First-principles data

Ca2TiZrO6 (P4/mmm), at 4 GPa by mBJ -> CBM effective mass 0.75 m_e
Ga₂CS (#156) by PBEsol (remark: doubtful) -> C33 152.7 GPa, Poisson's ratio (Voigt–Reuss–Hill average) 0.242